At the r²SCAN level, the (010) face of post-perovskite IrNaO3 shows a work function of 2.28 eV.